Q: What does PET-OMat-S (machine-learned potential) give for YNi2Pt3 [Cmmm]?
A: The v_t (polycrystal) is 2.223 km s⁻¹ and the Debye temperature (elastic) is 291.7 K.

Q: What does Stillinger-Weber (force field) give for Zn6SeSTe4 [C222]?
A: The v_t (polycrystal) is 2.284 km s⁻¹ and the Debye temperature (elastic) is 257.2 K.

Task: estimate the MACE-MPA-0 (machine-learned potential) result for Sc3Al2InN6 [C2/m, no. 12].
Answer: v_t (polycrystal) 5.045 km s⁻¹ and Debye temperature (elastic) 755.7 K

Task: estimate the DFT-LDA result for Pd2As3P [P1, no. 1].
Answer: v_t (polycrystal) 2.648 km s⁻¹ and Debye temperature (elastic) 335.0 K